Calculated properties

crystal; case; method; remark; segregation energy from the same sort of site in bulk CuAl2 (negative if bound) at the most stable site [eV]
Ta substituting for Al at the (211) twin boundary in θ-CuAl2; 1.36 solute atoms per nm²; RPBE; "not checked against measurements; may include another fault beside the boundary"; -0.60